First-principles data

| compound | symmetry | system | method | remark | result |
|---|---|---|---|---|---|
| 4H-carborundum | - | F-for-C substitution ($\mathrm{F_{C}}$), most favourable atomic arrangement for each defect charge | HSE06 | not checked against measurements | relaxation volume in charge state 0 6.1 Å^3; rate of change of formation energy with (001) in-plane biaxial tensile strain at charge 0 -36 meV/%; rate of change of the formation energy with uniaxial-stress tensile strain along [100], q = 0, lowest value over orientations -74 meV/%; strain sensitivity of the defect formation energy under [100] uniaxial tensile stress, signed maximum over orientations (q = 0) 106 meV/% |
| wurtzite zinc monoxide | No. 186 | N-for-O substitution next to a N-for-O substitution ($\mathrm{N_{O}}$–$\mathrm{N_{O}}$), most favourable atomic arrangement for each defect charge | HSEsol | not checked against measurements | trace of the relaxation volume tensor for q = +2, E$_F$ at the VBM 12.5 Å^3; charge-state +2 relaxation volume, Fermi level pinned to the conduction band edge 17.2 Å^3; rate of change of the formation energy with equibiaxial tensile strain in (001), charge +2, Fermi level at the top of the valence band -150 meV/%; minimum ∂E$_{form}$/∂ε over orientations, uniaxial tension along [100] with lateral relaxation, charge state +2, Fermi level at E$_v$ -44 meV/%; upper limit over orientations of the formation energy vs. tensile strain slope, uniaxial stress along [100], charge +2, Fermi energy at the valence band edge -40 meV/% |
| anatase titanium(IV) oxide | - | Sn-for-Ti substitution ($\mathrm{Sn_{Ti}}$), most favourable atomic arrangement for each defect charge | HSE06 | not checked against measurements | trace of the relaxation volume tensor for q = +1, E$_F$ at the VBM 8.7 Å^3; charge-state +1 relaxation volume, Fermi level pinned to the conduction band edge 8.5 Å^3 |
| A-lanthanum sesquioxide | - | Si-for-La substitution next to interstitial O ($\mathrm{Si_{La}}$–$\mathrm{O_{i}}$), most favourable atomic arrangement for each defect charge | DD-r2SCAN | not checked against measurements | trace of the relaxation volume tensor for q = +2, E$_F$ at the VBM 8.7 Å^3; charge-state +2 relaxation volume, Fermi level pinned to the conduction band edge 9.6 Å^3 |
| delta-titanium(III) nitride | - | B in an interstitial position ($\mathrm{B_{i}}$), in the lowest-energy configuration along its migration path | r2SCAN | a rival form or path lies close; not checked against measurements | relaxation volume ΔV$_{rel}$ 8.8 Å^3 |
| hafnium zirconate | No. 7 | Au in an interstitial position ($\mathrm{Au_{i}}$), atomically ordered alloy, minimum-energy site along the migration pathway | HSE06 | depends on the cell's size; a rival form or path lies close; not checked against measurements | trace of the relaxation volume tensor for q = +3, E$_F$ at the VBM 25.6 Å^3; charge-state +3 relaxation volume, Fermi level pinned to the conduction band edge 30.8 Å^3 |
| fcc elemental rhodium | - | Rh vacancy ($\mathrm{V_{Rh}}$), in the lowest-energy configuration along its migration path | PBEsol | this method missed its lab check | relaxation volume ΔV$_{rel}$ -4.8 Å^3 |
| indium gallium zinc oxide | No. 10 | As in an interstitial position ($\mathrm{As_{i}}$), ordered-cation model, at the energy minimum of the migration pathway | PBEsol | a rival form or path lies close; not checked against measurements | trace of the relaxation volume tensor for q = +3, E$_F$ at the VBM 30.8 Å^3; charge-state +3 relaxation volume, Fermi level pinned to the conduction band edge 40.8 Å^3 |
| diamond-cubic germanium | - | substitutional N impurity ($\mathrm{N_{Ge}}$), most favourable atomic arrangement for each defect charge | r2SCAN | - | trace of the relaxation volume tensor for q = -1, E$_F$ at the VBM -18.6 Å^3; charge-state -1 relaxation volume, Fermi level pinned to the conduction band edge -26.0 Å^3; rate of change of the formation energy with equibiaxial tensile strain in (001), charge -1, Fermi level at the top of the valence band 108 meV/%; minimum ∂E$_{form}$/∂ε over orientations, uniaxial tension along [110] with lateral relaxation, charge state -1, Fermi level at E$_v$ -10 meV/%; upper limit over orientations of the formation energy vs. tensile strain slope, uniaxial stress along [110], charge -1, Fermi energy at the valence band edge 116 meV/% |
| fcc iridium | No. 225 | F in an interstitial position ($\mathrm{F_{i}}$), in the lowest-energy configuration along its migration path | r2SCAN | the same calculation in PBEsol missed its lab check | relaxation volume ΔV$_{rel}$ 14.2 Å^3 |
| C | Fd-3m | Ir on C's site, in its lowest form at each charge | r2SCAN | - | relaxation volume in charge state 0 14.2 Å^3; rate of change of formation energy with (001) in-plane biaxial tensile strain at charge 0 -712 meV/%; rate of change of the formation energy with uniaxial-stress tensile strain along [110], q = 0, lowest value over orientations -385 meV/%; strain sensitivity of the defect formation energy under [110] uniaxial tensile stress, signed maximum over orientations (q = 0) -317 meV/% |
| gold | No. 225 | substitutional Ru impurity ($\mathrm{Ru_{Au}}$) | r2SCAN | it's magnetic in only some functionals | relaxation volume V$_{rel}$ calculated with a supercell of 216 lattice sites -2.6 Å^3; shortest defect–Au distance 2.88 Å; Bader charge of the Ru defect atom 0.46 e; m$_{loc}$(Ru defect), sign relative to the total moment of the cell 1.83 Bohr magnetons |